Calculated properties

RPBE on r2SCAN+rVV10 geometries run on a shorted capacitor of polar (Pca21) ZrO2 (001) between W(110) electrodes, 8 cation planes thick, bcc W strained to fit the film, abrupt single-domain model, polarization counted from cubic fluorite, with 1 O removed for each outermost cation at its top interface, polarized away from the top interface (remark: not checked against measurements; includes any change in the interface's reconstruction) finished: energy relative to the stoichiometric interface (O2 reference at 0 K, uncorrected) = 3.61 eV per O removed
LDA on r2SCAN+rVV10 geometries run on polar Pca2_1 ZrO2(001) slab between the (110) faces of two molybdenum electrodes shorted together, 8 cation planes thick, bcc Mo strained to fit the film, abrupt single-domain model, polarization counted from cubic fluorite, with 1 O removed for each outermost cation at its top interface, polarized toward the top interface (remark: not checked against measurements; an energy is sensitive to the k-mesh; includes any change in the interface's reconstruction) finished: energy relative to the stoichiometric interface (O2 reference at 0 K, uncorrected) = 4.91 eV per O removed
RPBE on r2SCAN+rVV10 geometries run on polar Pca2_1 Hf0.5Zr0.5O2(001) slab between the Ta faces of two TaN(111) electrodes shorted together, 8 cation planes thick, ordered alloy, rock-salt TaN strained to fit the film, abrupt single-domain model, polarization counted from cubic fluorite, with 1 O removed for each outermost cation at its top interface, polarized toward the top interface (remark: not checked against measurements; an electrode reconstructed; an electrode reconstructed in the reference capacitor; includes any change in the interface's reconstruction) finished: energy relative to the stoichiometric interface (O2 reference at 0 K, uncorrected) = 4.38 eV per O removed
LDA on r2SCAN+rVV10 geometries run on polar Pca2_1 ZrO2(001) slab between the Ti faces of two TiN(111) electrodes shorted together, 8 cation planes thick, rock-salt TiN strained to fit the film, abrupt single-domain model, polarization counted from cubic fluorite, with 1/2 O removed for each outermost cation at its top interface, polarized toward the top interface (remark: not checked against measurements; includes any change in the interface's reconstruction) finished: energy relative to the stoichiometric interface (O2 reference at 0 K, uncorrected) = 5.64 eV per O removed